Calculated properties

When Sc6SnGe2Se3 [C2/m] is calculated with r²SCAN, the EFG Vzz (Sn) is 8.45 ×10²¹ V/m², the (Vxx − Vyy)/Vzz at the Sn site is 0.66, the EFG Vzz (Ge) is -1.22 ×10²¹ V/m², the (Vxx − Vyy)/Vzz at the Ge site is 0.82, the Ge quadrupolar coupling magnitude is 5.76 MHz and the max. NQR freq. (Ge) is 0.907 MHz.

We ran r²SCAN on Ca₃Mg₂Ag₄ [C2/m] and found that its Ag 4d electron count per atom (filled states) is 9.9 and its DOS-weighted average of E − EF over occupied Ag 4d states is -5.18 eV.

We ran r2SCAN+rVV10 shifted to the HSE06 gap on BaAs [P6̄m2] and found that its refractive index at 589 nm (E ⊥ c) is 2.84 and its nc(589 nm) is 3.64.

When Sc₅Ge₃ [I4/mcm] is calculated with r²SCAN, the magnetization is 0.074 T and the spin polarization P at the Fermi energy is 63 %.

We ran r²SCAN on CaAuSn2 [Cmcm] and found that its reflectivity at 450 nm is 59 %, its reflectivity at 550 nm is 54 %, its reflectivity at 633 nm is 54 % and its reflectivity at 650 nm is 54 %.

We ran r2SCAN shifted to the HSE06 gap on BaTi₄N₆ [Cmcm] and found that its theoretical absorption onset relative to the band gap is 0.23 eV, its photon energy at which the direct absorption coefficient reaches 10 μm⁻¹ is 1.58 eV, its coefficient of direct absorption for 589 nm light is 9.9 per μm and its ideal solar cell efficiency η (thickness L = 0.5 μm, direct absorption) is 25.4 %.

When LiMnFeF6 [P321] is calculated with r2SCAN+U, the compression modulus is 83 GPa.

When Rb₂TcCl₄F₂ [C2/m] is calculated with r2SCAN+rVV10 shifted to the HSE06 gap, the photon energy at which the direct absorption coefficient reaches 1 μm⁻¹ is 3.34 eV, the theoretical absorption onset relative to the band gap is 0.11 eV, the photon energy at which the direct absorption coefficient reaches 10 μm⁻¹ is 3.69 eV, the coefficient of direct absorption for 589 nm light is 0.00 per μm and the ideal solar cell efficiency η (thickness L = 0.5 μm, direct absorption) is 1.3 %.

We ran r²SCAN on YZrS [P4/nmm] and found that its ħω_p is 2.24 eV, its root-mean-square Fermi velocity is 3.33 ×10⁵ m/s, its ρ·λ is 35.3 ×10⁻¹⁶ Ω m², its minimum plasma frequency is 2.16 eV, its largest principal plasma frequency is 2.39 eV and its resistivity–mean free path product along the best axis is 32.8 ×10⁻¹⁶ Ω m².

When Ag₆AuZn₅ [Immm] is calculated with r²SCAN, the DOS at EF is 0.27 per eV per atom.

We ran r2SCAN+rVV10 shifted to the HSE06 gap on CePmO₂I₂ [P4mm] and found that its static index of refraction (electronic only) is 1.97, its high-frequency dielectric constant is 3.90, its real refractive index (589 nm) is 2.01, its birefringence in the long-wavelength limit is 0.084, its double refraction for 589 nm light is 0.090 and its Abbe number Vd is 43.

We ran r2SCAN+U on AcZnPuO6 [P312] and found that its Zn 3d electron count per atom (filled states) is 9.9, its occupied Zn 3d band center relative to the valence band maximum is -4.45 eV, its Ac 6d electron count per atom (filled states) is 0.9, its occupied Ac 6d band center relative to the valence band maximum is -2.68 eV, its Ac 5f electron count per atom (filled states) is 0.4 and its occupied Ac 5f band center relative to the valence band maximum is -2.02 eV.

When MgBeTe2 [P-4m2] is calculated with r2SCAN+rVV10, the Be quadrupolar coupling magnitude is 0.107 MHz, the max. NQR freq. (Be) is 0.054 MHz, the EFG Vzz (Te) is -16.0 ×10²¹ V/m² and the (Vxx − Vyy)/Vzz at the Te site is 0.61.

When KNaZnCl₄ [P2₁/m] is calculated with r2SCAN with spin–orbit coupling, the spin-orbit-induced spin splitting in the valence band is 0.00 meV, the VB spin-splitting coefficient α is 0.00 eV Å, the CB spin splitting is 0.00 meV and the conduction-band spin-splitting constant α is 0.00 eV Å.

We ran r²SCAN on RuSbP [P2₁/c] and found that its Sb quadrupolar coupling magnitude is 287 MHz, its max. NQR freq. (Sb) is 78.3 MHz, its EFG Vzz (P) is -6.04 ×10²¹ V/m² and its (Vxx − Vyy)/Vzz at the P site is 0.77.

We ran r2SCAN+U on Cs₂KPuBr₅ [Cmc2₁] and found that its occupied Pu 5f band center relative to the valence band maximum is -0.40 eV, its Br 4p electron count per atom (filled states) is 5.6 and its occupied Br 4p band center relative to the valence band maximum is -4.72 eV.